YPt2GaSi (space group P4/nmm) by PET-OMAD-S (machine-learned potential) (remark: without LO-TO splitting) → top zone-centre optical mode 414 cm-1
Ru<sub>6</sub>NbHf<sub>5</sub> (space group Immm) by PET-MAD-S 1.6 (machine-learned potential) (remark: without LO-TO splitting) → top zone-centre optical mode 202 cm-1
PdBaP (space group I4<sub>1</sub>md) by MACE-MPA-0 (machine-learned potential) (remark: without LO-TO splitting) → top zone-centre optical mode 223 cm-1
La6In2Al (space group P-62m) by PET-MAD-S 1.6 (machine-learned potential) (remark: without LO-TO splitting) → top zone-centre optical mode 239 cm-1